| formula | symmetry | system | theory | mean outward shift of the defect site's first shell of neighbours [Å] | largest shift of a host atom [Å] |
|---|---|---|---|---|---|
| W2B | I4/mcm | neutral B vacancy, 24-atom cell | r2SCAN | -0.031 | 0.055 |